{"formula": "the gas-phase ligand exchange GaH2F + SiH4 → GaH3 + SiH3F", "xc": "ωB97M-V//ωB97X-D3(BJ)", "κ_Eck at 100 °C for the highest-lying TS": 1.1, "κ_Eck at 200 °C for the highest-lying TS": 1, "κ_Eck at 300 °C for the highest-lying TS": 1, "κ_Eck at 400 °C for the highest-lying TS": 1}
{"formula": "In(CH₃)₃ + H₂O₂ → In(CH₃)₂(OOH) + CH₄ (gas-phase protonolysis)", "xc": "ωB97M-V//ωB97X-D3(BJ)", "κ_Eck at 100 °C for the highest-lying TS": 2.7, "κ_Eck at 200 °C for the highest-lying TS": 1.8, "κ_Eck at 300 °C for the highest-lying TS": 1.5, "κ_Eck at 400 °C for the highest-lying TS": 1.4}